Simulation summary

We ran DFT-r2SCAN on AsKLiRb (P21/m, No. 11) and found that its density is 2.682 g/cm³, its mean distance to the nearest neighbour is 2.964 Å, its lattice constant a is 6.336 Å, its lattice constant b is 6.052 Å, its lattice constant c is 6.862 Å and its β of the conventional cell is 103.7 °.

We ran DFT-r2SCAN on Al2B (P-3m1, No. 164) and found that its density is 2.854 g/cm³, its mean distance to the nearest neighbour is 2.286 Å, its lattice constant a is 2.941 Å, its lattice constant c is 10.06 Å and its mean distance from the Al site to its first shell of neighbours is 2.712 Å.